Relaxed structures from a DFT study of HCOOH adsorbed on Mo(321) precovered with 3.0 (CH3)3CN per nm²

They can include metastable forms and reference structures, such as a clean host or a free molecule. Learned potentials proposed many of the starting structures, and made any amorphous part.

A slab (C21H47Mo99N5O2), relaxed in rev-vdW-DF2 with the first 45 atoms held:
174
Lattice="13.6343 0 0 -5.9991 12.2436 0 0 0 27.5" pbc="T T F"
Mo 0 0 6
Mo 2.363 1.36 6
Mo 4.727 2.721 6
Mo 7.09 4.081 6
Mo 9.453 5.442 6
Mo -1.818 6.802 6
Mo 0.545 8.162 6
Mo 2.909 9.523 6
Mo 5.272 10.883 6
Mo 9.271 0.291 6.841
Mo 11.635 1.652 6.841
Mo 0.364 3.012 6.841
Mo 2.727 4.373 6.841
Mo 5.09 5.733 6.841
Mo 7.453 7.093 6.841
Mo -3.818 8.454 6.841
Mo -1.454 9.814 6.841
Mo 0.909 11.175 6.841
Mo 4.908 0.583 7.683
Mo 7.272 1.943 7.683
Mo 9.635 3.304 7.683
Mo -1.636 4.664 7.683
Mo 0.727 6.025 7.683
Mo 3.09 7.385 7.683
Mo 5.454 8.745 7.683
Mo 7.817 10.106 7.683
Mo -3.454 11.466 7.683
Mo 0.545 0.875 8.525
Mo 2.909 2.235 8.525
Mo 5.272 3.595 8.525
Mo 7.635 4.956 8.525
Mo 9.998 6.316 8.525
Mo -1.272 7.677 8.525
Mo 1.091 9.037 8.525
Mo 3.454 10.397 8.525
Mo 5.817 11.758 8.525
Mo 9.817 1.166 9.366
Mo 12.18 2.526 9.366
Mo 0.909 3.887 9.366
Mo 3.272 5.247 9.366
Mo 5.636 6.608 9.366
Mo 7.999 7.968 9.366
Mo -3.272 9.328 9.366
Mo -0.909 10.689 9.366
Mo 1.454 12.049 9.366
Mo 3.093 0.103 10.239
Mo 5.453 1.477 10.217
Mo 7.808 2.827 10.212
Mo 10.178 4.194 10.211
Mo -1.094 5.553 10.205
Mo 1.283 6.911 10.221
Mo 3.646 8.276 10.216
Mo 6.022 9.642 10.216
Mo -5.249 11 10.209
Mo 8.215 5.856 11.033
Mo -0.677 8.578 11.043
Mo 12.39 0.425 11.067
Mo 1.129 1.776 11.095
Mo 3.478 3.131 11.069
Mo 5.834 4.49 11.083
Mo -3.071 7.215 11.06
Mo 1.659 9.922 11.07
Mo 4.04 11.315 11.073
Mo 8.013 0.689 11.859
Mo 10.344 2.084 11.9
Mo -0.89 3.435 11.898
Mo 1.467 4.776 11.883
Mo 3.821 6.129 11.914
Mo 6.194 7.484 11.912
Mo 8.57 8.868 11.908
Mo -2.689 10.21 11.896
Mo -0.338 11.575 11.914
Mo 8.386 3.71 12.749
Mo -0.541 6.455 12.746
Mo 4.212 9.157 12.691
Mo 6.651 10.499 12.743
Mo 3.746 0.98 12.78
Mo 6.039 2.37 12.777
Mo 10.721 5.103 12.768
Mo 1.832 7.773 12.776
Mo -4.681 11.914 12.878
Mo 6.413 5.348 13.442
Mo -2.484 8.062 13.445
Mo 12.79 1.285 13.52
Mo 1.634 2.567 13.534
Mo 8.719 6.703 13.547
Mo 2.18 10.845 13.495
Mo 4.618 12.109 13.493
Mo 3.959 3.971 13.587
Mo -0.14 9.415 13.586
Mo -0.435 4.272 14.216
Mo 1.834 5.531 14.247
Mo 6.29 0.112 14.27
Mo 8.504 1.552 14.33
Mo 10.865 2.912 14.319
Mo 4.354 6.887 14.31
Mo 6.589 8.309 14.296
Mo -4.468 9.585 14.261
Mo -2.211 10.956 14.284
N 0.879 0.891 14.581
O 3.892 10.465 14.75
C 4.5 9.23 15.063
N 3.608 5.254 15.325
N 8.364 7.934 15.298
H 2.707 8.517 15.397
N -0.461 10.69 15.366
H 5.382 9.454 15.74
N 9.684 2.254 15.784
O 3.592 8.459 15.871
H 7.083 11.364 15.996
C 0.97 0.687 16.051
H 4.557 2.867 16.146
H 8.836 5.328 16.102
H -2.977 12.224 16.07
H 2.872 1.743 16.177
H 0.649 8.289 16.172
H -4.854 10.765 16.156
H 5.856 4.042 16.372
H 7.152 5.799 16.429
H -2.953 6.976 16.353
C 2.418 0.802 16.512
H 12.689 1.599 16.473
H 0.394 2.761 16.454
H -1.091 8.271 16.485
H 2.002 10.443 16.542
C -5.573 11.564 16.459
C 3.869 4.862 16.745
C 8.581 7.42 16.681
C 0.108 1.741 16.761
H 2.12 3.581 16.833
C 4.886 3.714 16.772
C 8.192 5.941 16.756
C -0.139 8.7 16.825
C -0.162 10.232 16.756
H -3.265 8.612 17.002
H 5.299 6.481 17.059
C -3.576 7.558 17.054
H 7.512 1.661 17.222
C 9.64 2.15 17.248
C 1.195 10.774 17.211
H 1.183 11.874 17.213
H 3.477 12.219 17.181
H 11.143 0.563 17.331
C 2.549 4.423 17.383
H 1.819 5.251 17.372
H 6.659 8.19 17.385
H -2.24 10.437 17.408
H 7.857 3.382 17.471
H 2.503 0.713 17.607
H 11.596 3.068 17.597
H 10.243 4.22 17.582
C 4.423 6.041 17.556
H 7.975 11.493 17.555
C 10.108 0.739 17.655
C 8.193 2.368 17.722
H 3.671 6.831 17.68
C 7.723 8.223 17.67
H 8.04 9.272 17.707
C -1.237 10.776 17.708
H -1.227 11.877 17.707
H 5.038 3.348 17.802
H 8.29 5.575 17.791
H 0.195 1.66 17.856
C 10.548 3.211 17.892
H 0.055 8.36 17.856
H -3.389 7.187 18.075
H 1.43 10.431 18.232
H 2.704 4.117 18.431
H 4.735 5.692 18.554
H 10.058 0.615 18.749
H 7.813 7.8 18.683
H -1.049 10.428 18.736
H 8.109 2.225 18.812
H 10.49 3.15 18.991

A slab (C21H47Mo99N5O2), relaxed in rev-vdW-DF2 with the first 45 atoms held:
174
Lattice="13.6343 0 0 -5.9991 12.2436 0 0 0 27.5" pbc="T T F"
Mo 0 0 6
Mo 2.363 1.36 6
Mo 4.727 2.721 6
Mo 7.09 4.081 6
Mo 9.453 5.442 6
Mo -1.818 6.802 6
Mo 0.545 8.162 6
Mo 2.909 9.523 6
Mo 5.272 10.883 6
Mo 9.271 0.291 6.841
Mo 11.635 1.652 6.841
Mo 0.364 3.012 6.841
Mo 2.727 4.373 6.841
Mo 5.09 5.733 6.841
Mo 7.453 7.093 6.841
Mo -3.818 8.454 6.841
Mo -1.454 9.814 6.841
Mo 0.909 11.175 6.841
Mo 4.908 0.583 7.683
Mo 7.272 1.943 7.683
Mo 9.635 3.304 7.683
Mo -1.636 4.664 7.683
Mo 0.727 6.025 7.683
Mo 3.09 7.385 7.683
Mo 5.454 8.745 7.683
Mo 7.817 10.106 7.683
Mo -3.454 11.466 7.683
Mo 0.545 0.875 8.525
Mo 2.909 2.235 8.525
Mo 5.272 3.595 8.525
Mo 7.635 4.956 8.525
Mo 9.998 6.316 8.525
Mo -1.272 7.677 8.525
Mo 1.091 9.037 8.525
Mo 3.454 10.397 8.525
Mo 5.817 11.758 8.525
Mo 9.817 1.166 9.366
Mo 12.18 2.526 9.366
Mo 0.909 3.887 9.366
Mo 3.272 5.247 9.366
Mo 5.636 6.608 9.366
Mo 7.999 7.968 9.366
Mo -3.272 9.328 9.366
Mo -0.909 10.689 9.366
Mo 1.454 12.049 9.366
Mo 3.099 0.114 10.219
Mo 5.443 1.462 10.246
Mo 7.813 2.836 10.218
Mo 10.177 4.195 10.216
Mo -1.096 5.552 10.213
Mo 1.251 6.909 10.198
Mo 3.641 8.267 10.203
Mo 6.006 9.637 10.208
Mo -5.256 11.008 10.225
Mo 1.671 9.933 11.034
Mo 12.4 0.432 11.063
Mo 1.123 1.789 11.084
Mo 3.478 3.124 11.1
Mo 5.837 4.488 11.081
Mo 8.209 5.858 11.062
Mo -3.058 7.225 11.06
Mo -0.708 8.576 11.085
Mo 4.017 11.286 11.059
Mo 10.352 2.05 11.84
Mo 3.816 6.133 11.811
Mo 8.015 0.679 11.915
Mo -0.942 3.439 11.904
Mo 1.474 4.797 11.916
Mo 6.178 7.492 11.894
Mo 8.537 8.848 11.889
Mo -2.704 10.229 11.946
Mo -0.344 11.569 11.898
Mo 10.729 5.057 12.74
Mo 1.936 7.793 12.714
Mo 4.239 9.146 12.75
Mo 6.095 2.311 12.782
Mo 8.406 3.698 12.773
Mo -0.535 6.442 12.755
Mo 6.552 10.525 12.751
Mo -4.7 11.855 12.769
Mo 3.659 1.015 12.901
Mo 4.601 12.164 13.449
Mo 12.9 1.275 13.463
Mo 1.516 2.693 13.54
Mo 3.989 3.983 13.525
Mo 6.329 5.317 13.451
Mo 8.732 6.69 13.457
Mo -0.074 9.358 13.504
Mo 2.187 10.743 13.542
Mo -2.655 8.071 13.64
Mo 8.664 1.452 14.238
Mo 6.135 0.051 14.288
Mo 2.086 5.748 14.274
Mo 4.352 6.911 14.319
Mo 6.703 8.287 14.329
Mo -4.724 9.663 14.258
Mo -2.115 10.919 14.289
Mo 10.893 2.89 14.353
Mo -0.444 4.323 14.354
N 3.275 2.315 14.577
O -0.787 7.58 14.623
N 1.944 12.001 15.305
C -0.387 6.399 15.36
N -3.014 9.382 15.395
N -1.604 3.581 15.824
N 5.557 7.532 15.786
H 5.547 2.678 16.01
O 0.919 6.657 15.953
H 3.003 0.018 16.093
H 5.188 0.899 16.107
C 3.416 2.147 16.051
H 1.062 7.626 16.062
H 4.341 10.93 16.063
H 1.544 1.022 16.169
H -1.12 6.306 16.173
H 2.395 9.411 16.185
C 4.877 1.921 16.444
H -2.999 6.829 16.377
C 2.587 0.956 16.516
H 1.856 3.6 16.515
H 3.504 4.286 16.462
H 9.008 7.487 16.574
H 10.226 0.358 16.689
H 0.776 10.015 16.66
C 2.329 11.531 16.662
C 2.912 3.408 16.774
C -3.058 8.976 16.83
C 3.854 11.575 16.82
H 5.797 5.101 16.941
C 1.852 10.086 16.873
H 12.203 1.236 17.028
H 7.339 5.982 17.044
C -3.597 7.544 16.964
H -0.957 8.397 16.985
H 8.671 10.042 17.047
H 9.922 2.537 17.138
H 3.577 6.349 17.198
C 5.568 7.251 17.227
C 11.927 3.391 17.278
H 0.055 2.125 17.428
H 9.944 4.295 17.417
H -1.286 10.107 17.366
H 7.897 1.25 17.518
H 4.996 1.912 17.54
C 6.319 5.925 17.454
C -1.669 9.079 17.468
H 2.608 0.87 17.615
C 12.612 2.058 17.634
H 3.598 8.075 17.642
C -4.003 9.93 17.582
H 6.581 0.06 17.715
C 7.673 0.19 17.718
C 10.441 3.347 17.678
H 0.025 4.655 17.712
H 7.325 8.455 17.655
H -3.555 10.924 17.686
C 4.131 7.122 17.755
H 5.79 9.351 17.753
H 4.157 11.22 17.819
H 2.996 3.296 17.867
H 2.036 9.762 17.91
H -1.548 5.471 17.951
H 10.033 7.225 18.019
C 6.277 8.389 17.971
C -1.01 4.518 18.057
H 6.381 5.691 18.529
H -1.714 8.829 18.54
H -4.222 9.543 18.59
H 12.473 1.822 18.701
H 2.046 12.182 18.724
H 10.325 3.169 18.759
H 4.13 6.845 18.821
H -0.985 4.27 19.13
H 6.254 8.219 19.059

A slab (C21H47Mo99N5O2), relaxed in rev-vdW-DF2 with the first 45 atoms held:
174
Lattice="13.6343 0 0 -5.9991 12.2436 0 0 0 27.5" pbc="T T F"
Mo 0 0 6
Mo 2.363 1.36 6
Mo 4.727 2.721 6
Mo 7.09 4.081 6
Mo 9.453 5.442 6
Mo -1.818 6.802 6
Mo 0.545 8.162 6
Mo 2.909 9.523 6
Mo 5.272 10.883 6
Mo 9.271 0.291 6.841
Mo 11.635 1.652 6.841
Mo 0.364 3.012 6.841
Mo 2.727 4.373 6.841
Mo 5.09 5.733 6.841
Mo 7.453 7.093 6.841
Mo -3.818 8.454 6.841
Mo -1.454 9.814 6.841
Mo 0.909 11.175 6.841
Mo 4.908 0.583 7.683
Mo 7.272 1.943 7.683
Mo 9.635 3.304 7.683
Mo -1.636 4.664 7.683
Mo 0.727 6.025 7.683
Mo 3.09 7.385 7.683
Mo 5.454 8.745 7.683
Mo 7.817 10.106 7.683
Mo -3.454 11.466 7.683
Mo 0.545 0.875 8.525
Mo 2.909 2.235 8.525
Mo 5.272 3.595 8.525
Mo 7.635 4.956 8.525
Mo 9.998 6.316 8.525
Mo -1.272 7.677 8.525
Mo 1.091 9.037 8.525
Mo 3.454 10.397 8.525
Mo 5.817 11.758 8.525
Mo 9.817 1.166 9.366
Mo 12.18 2.526 9.366
Mo 0.909 3.887 9.366
Mo 3.272 5.247 9.366
Mo 5.636 6.608 9.366
Mo 7.999 7.968 9.366
Mo -3.272 9.328 9.366
Mo -0.909 10.689 9.366
Mo 1.454 12.049 9.366
Mo 3.094 0.103 10.236
Mo 5.454 1.476 10.216
Mo 7.807 2.825 10.212
Mo 10.177 4.197 10.212
Mo -1.095 5.556 10.202
Mo 1.284 6.914 10.221
Mo 3.65 8.274 10.22
Mo 6.021 9.639 10.219
Mo -5.249 11.001 10.206
Mo 8.211 5.854 11.031
Mo -0.679 8.58 11.043
Mo 12.385 0.425 11.062
Mo 1.131 1.778 11.093
Mo 3.481 3.132 11.066
Mo 5.834 4.489 11.086
Mo -3.073 7.218 11.061
Mo 1.663 9.921 11.075
Mo 4.04 11.31 11.072
Mo 8.013 0.688 11.86
Mo 10.338 2.082 11.899
Mo -0.893 3.437 11.895
Mo 1.465 4.777 11.875
Mo 3.825 6.128 11.918
Mo 6.199 7.482 11.925
Mo 8.571 8.871 11.896
Mo -2.681 10.215 11.894
Mo -0.338 11.574 11.92
Mo -0.547 6.46 12.741
Mo 4.222 9.146 12.714
Mo 6.654 10.495 12.738
Mo 3.745 0.981 12.784
Mo 6.044 2.368 12.784
Mo 8.385 3.712 12.754
Mo 10.717 5.102 12.762
Mo 1.833 7.776 12.775
Mo -4.691 11.93 12.861
Mo 12.779 1.292 13.514
Mo 1.633 2.565 13.531
Mo 6.423 5.346 13.457
Mo -2.473 8.067 13.454
Mo 2.183 10.832 13.495
Mo 4.61 12.104 13.488
Mo 3.967 3.966 13.58
Mo 8.717 6.695 13.552
Mo -0.156 9.427 13.598
Mo -0.443 4.27 14.208
Mo 1.83 5.543 14.222
Mo -4.473 9.611 14.208
Mo 6.294 0.114 14.272
Mo 8.51 1.544 14.337
Mo 10.862 2.917 14.317
Mo 4.37 6.887 14.327
Mo 6.631 8.3 14.32
Mo -2.226 10.993 14.305
N 0.86 0.902 14.579
O 3.911 10.408 14.741
C 4.541 9.192 15.083
N 3.589 5.225 15.294
N 8.465 7.963 15.287
N -0.455 10.68 15.373
H 2.761 8.501 15.514
H 5.438 9.447 15.735
N 9.657 2.304 15.783
O 3.662 8.431 15.943
H 7.676 10.888 15.888
C 0.904 0.645 16.043
H -3.033 6.379 16.026
H 3.09 0.804 16.054
H 0.889 8.41 16.078
H -3.575 11.352 16.07
H 6.487 12.171 16.138
H -2.682 8.124 16.188
H 3.166 2.795 16.267
H 4.909 3.065 16.44
H 8.158 5.586 16.45
C 7.497 11.836 16.429
C 2.294 0.158 16.455
H 1.216 2.759 16.52
H 2.061 10.698 16.502
H -0.478 2.232 16.567
C -3.232 7.275 16.638
H -0.771 8.181 16.618
C 3.696 4.847 16.733
C 8.909 7.609 16.666
C 0.555 1.932 16.81
C 3.921 3.337 16.849
H 5.801 5.243 16.845
C 0.149 8.738 16.828
C -0.068 10.255 16.753
H 1.511 4.846 16.95
C 9.563 2.383 17.244
H 7.739 3.577 17.203
C 8.114 6.414 17.176
C 1.229 10.955 17.174
H 1.098 12.048 17.151
H 7.451 1.828 17.268
H 10.15 4.48 17.304
H 4.793 6.636 17.341
H 7.067 6.709 17.307
H -4.372 9.666 17.316
H 9.488 0.208 17.426
C 2.401 5.283 17.438
C 4.89 5.541 17.379
H 2.303 6.379 17.411
H 2.4 0.09 17.548
H 11.501 3.344 17.525
H -2.122 10.164 17.481
H 7.521 11.64 17.513
H 11.116 0.903 17.613
C 8.098 2.636 17.642
C 8.668 8.79 17.614
H 7.604 9.076 17.613
H -2.835 7.108 17.653
C -1.172 10.653 17.739
H -1.318 11.744 17.732
C 10.052 1.053 17.844
C 10.443 3.529 17.766
H 0.514 8.449 17.828
H 0.632 1.777 17.898
H 3.87 3.006 17.9
H 8.502 6.063 18.145
H 1.513 10.665 18.2
H 4.994 5.237 18.433
H 2.4 4.961 18.492
H 8.951 8.517 18.643
H 7.99 2.691 18.738
H -0.898 10.348 18.762
H 9.93 1.055 18.94
H 10.351 3.624 18.86

A slab (C21H47Mo99N5O2), relaxed in rev-vdW-DF2 with the first 45 atoms held:
174
Lattice="13.6343 0 0 -5.9991 12.2436 0 0 0 27.5" pbc="T T F"
Mo 0 0 6
Mo 2.363 1.36 6
Mo 4.727 2.721 6
Mo 7.09 4.081 6
Mo 9.453 5.442 6
Mo -1.818 6.802 6
Mo 0.545 8.162 6
Mo 2.909 9.523 6
Mo 5.272 10.883 6
Mo 9.271 0.291 6.841
Mo 11.635 1.652 6.841
Mo 0.364 3.012 6.841
Mo 2.727 4.373 6.841
Mo 5.09 5.733 6.841
Mo 7.453 7.093 6.841
Mo -3.818 8.454 6.841
Mo -1.454 9.814 6.841
Mo 0.909 11.175 6.841
Mo 4.908 0.583 7.683
Mo 7.272 1.943 7.683
Mo 9.635 3.304 7.683
Mo -1.636 4.664 7.683
Mo 0.727 6.025 7.683
Mo 3.09 7.385 7.683
Mo 5.454 8.745 7.683
Mo 7.817 10.106 7.683
Mo -3.454 11.466 7.683
Mo 0.545 0.875 8.525
Mo 2.909 2.235 8.525
Mo 5.272 3.595 8.525
Mo 7.635 4.956 8.525
Mo 9.998 6.316 8.525
Mo -1.272 7.677 8.525
Mo 1.091 9.037 8.525
Mo 3.454 10.397 8.525
Mo 5.817 11.758 8.525
Mo 9.817 1.166 9.366
Mo 12.18 2.526 9.366
Mo 0.909 3.887 9.366
Mo 3.272 5.247 9.366
Mo 5.636 6.608 9.366
Mo 7.999 7.968 9.366
Mo -3.272 9.328 9.366
Mo -0.909 10.689 9.366
Mo 1.454 12.049 9.366
Mo 3.085 0.101 10.235
Mo 5.442 1.472 10.217
Mo 7.813 2.827 10.213
Mo 10.187 4.198 10.212
Mo -1.086 5.555 10.211
Mo 1.278 6.904 10.219
Mo 3.649 8.276 10.216
Mo 6.018 9.644 10.227
Mo -5.251 10.997 10.215
Mo 8.21 5.86 11.029
Mo 12.393 0.415 11.062
Mo 1.121 1.776 11.095
Mo 3.472 3.124 11.066
Mo 5.833 4.475 11.078
Mo -3.068 7.221 11.068
Mo -0.681 8.576 11.063
Mo 1.651 9.927 11.076
Mo 4.036 11.309 11.063
Mo 7.995 0.689 11.849
Mo 10.333 2.075 11.898
Mo -0.897 3.428 11.883
Mo 1.474 4.779 11.874
Mo 3.835 6.114 11.91
Mo 6.204 7.479 11.889
Mo 8.559 8.883 11.903
Mo -2.672 10.215 11.91
Mo -0.34 11.584 11.908
Mo 8.384 3.695 12.746
Mo 10.708 5.092 12.738
Mo -0.514 6.454 12.726
Mo 3.736 0.987 12.791
Mo 6.04 2.374 12.776
Mo 1.928 7.802 12.762
Mo 4.227 9.183 12.757
Mo 6.585 10.48 12.775
Mo -4.697 11.911 12.866
Mo 6.424 5.321 13.44
Mo 12.784 1.297 13.506
Mo 1.625 2.585 13.542
Mo 8.714 6.689 13.548
Mo -2.556 8.097 13.489
Mo 2.24 10.791 13.463
Mo 4.539 12.159 13.455
Mo 3.931 3.947 13.608
Mo -0.091 9.407 13.657
Mo 6.28 0.121 14.228
Mo -0.436 4.278 14.214
Mo 4.422 6.897 14.225
Mo 10.88 2.932 14.322
Mo 1.901 5.563 14.307
Mo 6.628 8.244 14.27
Mo -4.475 9.581 14.256
Mo -2.218 11.002 14.296
Mo 8.524 1.527 14.353
N 0.86 0.896 14.569
O -0.888 7.614 14.713
C -0.293 6.427 15.216
N 3.68 5.26 15.317
N 8.408 7.937 15.336
N -0.445 10.736 15.369
H 1.234 7.635 15.501
N 9.703 2.269 15.793
O 0.897 6.798 15.949
C 0.909 0.659 16.035
H -0.991 5.978 15.961
H 8.141 10.755 15.993
H 6.683 11.759 16.017
H 3.03 1.213 16.111
H 10.431 6.232 16.103
H -3.31 11.674 16.143
H 6.043 4.567 16.319
H 8.093 5.438 16.319
H 0.772 2.806 16.431
H 5.016 3.132 16.447
H -2.783 7.933 16.439
H 1.703 9.377 16.429
C 7.707 11.684 16.416
C 2.349 0.44 16.497
H -0.769 1.934 16.509
H 2.025 11.117 16.477
C 8.751 7.466 16.708
C 0.299 1.868 16.763
C 3.949 5.001 16.758
C -3.401 7.088 16.771
C -0.07 10.609 16.808
H 6.058 0.544 16.939
H 2.669 3.268 16.924
C 5.204 4.13 16.878
C 1.43 10.311 16.942
H 6.845 6.489 17.038
H 4.879 6.976 16.979
C 7.913 6.239 17.056
H -0.667 8.523 17.064
C 9.709 2.266 17.262
H 1.843 4.804 17.319
H 9.638 0.09 17.378
H 11.284 0.758 17.404
H 7.638 1.631 17.407
H 11.614 3.332 17.442
H 7.857 3.396 17.405
C 2.787 4.245 17.407
H -1.958 9.71 17.394
H 10.175 4.379 17.451
C 4.115 6.352 17.475
H 3.164 6.908 17.461
C -0.88 9.508 17.497
H 7.673 11.555 17.509
C -0.372 11.945 17.509
H 2.413 0.403 17.597
H 7.419 8.918 17.646
H -4.508 9.44 17.562
H -1.452 12.113 17.588
C 8.463 8.577 17.726
C 10.257 0.916 17.758
C 8.274 2.449 17.771
C 10.576 3.417 17.795
H -3.107 6.816 17.798
H 0.404 1.777 17.856
H 5.503 4.01 17.931
H 1.721 10.226 18.001
H 8.167 5.86 18.059
H 2.992 4.081 18.477
H 4.418 6.209 18.525
H 0.058 11.963 18.523
H -0.638 9.472 18.571
H 8.631 8.207 18.749
H 10.257 0.882 18.859
H 8.242 2.449 18.873
H 10.585 3.416 18.897

A slab (C20H45Mo99N5), relaxed in rev-vdW-DF2 with the first 45 atoms held:
169
Lattice="13.6343 0 0 -5.9991 12.2436 0 0 0 27.5" pbc="T T F"
Mo 0 0 6
Mo 2.363 1.36 6
Mo 4.727 2.721 6
Mo 7.09 4.081 6
Mo 9.453 5.442 6
Mo -1.818 6.802 6
Mo 0.545 8.162 6
Mo 2.909 9.523 6
Mo 5.272 10.883 6
Mo 9.271 0.291 6.841
Mo 11.635 1.652 6.841
Mo 0.364 3.012 6.841
Mo 2.727 4.373 6.841
Mo 5.09 5.733 6.841
Mo 7.453 7.093 6.841
Mo -3.818 8.454 6.841
Mo -1.454 9.814 6.841
Mo 0.909 11.175 6.841
Mo 4.908 0.583 7.683
Mo 7.272 1.943 7.683
Mo 9.635 3.304 7.683
Mo -1.636 4.664 7.683
Mo 0.727 6.025 7.683
Mo 3.09 7.385 7.683
Mo 5.454 8.745 7.683
Mo 7.817 10.106 7.683
Mo -3.454 11.466 7.683
Mo 0.545 0.875 8.525
Mo 2.909 2.235 8.525
Mo 5.272 3.595 8.525
Mo 7.635 4.956 8.525
Mo 9.998 6.316 8.525
Mo -1.272 7.677 8.525
Mo 1.091 9.037 8.525
Mo 3.454 10.397 8.525
Mo 5.817 11.758 8.525
Mo 9.817 1.166 9.366
Mo 12.18 2.526 9.366
Mo 0.909 3.887 9.366
Mo 3.272 5.247 9.366
Mo 5.636 6.608 9.366
Mo 7.999 7.968 9.366
Mo -3.272 9.328 9.366
Mo -0.909 10.689 9.366
Mo 1.454 12.049 9.366
Mo 3.104 0.111 10.217
Mo 5.452 1.464 10.24
Mo 7.813 2.838 10.215
Mo 10.181 4.192 10.214
Mo -1.089 5.556 10.217
Mo 1.256 6.918 10.204
Mo 3.636 8.27 10.215
Mo 6.005 9.637 10.218
Mo -5.258 11.006 10.23
Mo -3.058 7.223 11.045
Mo 1.675 9.93 11.037
Mo 12.399 0.429 11.066
Mo 1.126 1.779 11.074
Mo 3.48 3.125 11.097
Mo 5.833 4.493 11.088
Mo 8.209 5.853 11.066
Mo -0.709 8.575 11.071
Mo 4.017 11.286 11.066
Mo 10.357 2.053 11.848
Mo 3.8 6.148 11.831
Mo 8.018 0.681 11.916
Mo -0.921 3.439 11.911
Mo 1.48 4.795 11.906
Mo 6.168 7.494 11.907
Mo 8.544 8.838 11.897
Mo -2.721 10.235 11.919
Mo -0.335 11.57 11.895
Mo 10.749 5.066 12.746
Mo 6.102 2.313 12.791
Mo 8.411 3.715 12.77
Mo -0.547 6.457 12.781
Mo 1.857 7.797 12.752
Mo 4.215 9.143 12.755
Mo 6.55 10.529 12.76
Mo -4.699 11.846 12.78
Mo 3.667 1.01 12.866
Mo 8.717 6.682 13.441
Mo -0.13 9.423 13.447
Mo 12.907 1.277 13.458
Mo 1.542 2.65 13.542
Mo 3.986 3.957 13.531
Mo 6.314 5.312 13.47
Mo -2.575 8.044 13.548
Mo 2.2 10.775 13.549
Mo 4.599 12.171 13.461
Mo 8.665 1.503 14.245
Mo 1.993 5.646 14.224
Mo 6.151 0.087 14.307
Mo -0.381 4.273 14.33
Mo 4.311 6.906 14.31
Mo 6.702 8.296 14.319
Mo -4.695 9.622 14.263
Mo -2.114 10.91 14.262
Mo 10.882 2.899 14.35
N 3.305 2.263 14.572
N -2.939 9.315 15.326
N 1.985 12.038 15.302
N 5.581 7.479 15.75
N -1.586 3.635 15.791
H 5.623 2.117 15.934
H 2.505 0.056 15.967
C 3.438 2.026 16.035
H 4.528 11.291 15.98
H 4.898 0.415 16.059
H 2.821 9.498 16.087
H 1.366 1.379 16.214
H -2.91 6.73 16.187
C 4.83 1.494 16.389
H -0.732 8.126 16.382
C 2.375 1.026 16.485
H 4.01 4.074 16.501
H 2.25 3.776 16.56
H 9.173 7.482 16.619
H 1.159 9.833 16.626
C 2.463 11.581 16.637
H 10.197 0.666 16.678
C -2.766 8.839 16.724
C 3.239 3.346 16.798
H 6.051 5.061 16.839
C 2.213 10.078 16.804
C 3.97 11.837 16.769
H 7.52 6.055 16.94
C -3.39 7.448 16.874
H -0.847 9.799 16.997
C -1.277 8.788 17.076
H 10.037 4.683 17.243
H 3.748 6.132 17.213
C 5.663 7.181 17.184
C -1.652 3.687 17.255
H -1.214 5.826 17.333
H 12.103 1.509 17.41
H 9.946 2.912 17.363
C 6.516 5.911 17.366
H -4.52 9.98 17.368
H 4.989 1.467 17.478
H 0.216 4.78 17.492
H 7.331 8.542 17.515
H 2.42 0.859 17.573
H 7.818 1.199 17.578
H 0.03 2.346 17.585
C 7.716 0.112 17.731
C 10.51 3.799 17.692
H 3.645 7.85 17.667
C -3.473 9.821 17.673
H -2.964 10.795 17.67
H 4.347 11.481 17.743
H 0.648 12.099 17.723
C -1.04 2.398 17.83
C -0.845 4.89 17.77
C 4.257 6.943 17.758
H 5.729 9.281 17.758
H 2.482 9.757 17.824
H 3.302 3.186 17.886
H -3.284 7.079 17.907
C 6.32 8.365 17.91
H -1.124 8.424 18.105
H 6.615 5.655 18.433
H -3.468 9.432 18.703
H 2.121 12.104 18.724
H 10.43 3.87 18.789
H 4.311 6.661 18.822
H -1.147 2.378 18.927
H -0.908 4.962 18.868
H 6.397 8.168 18.991
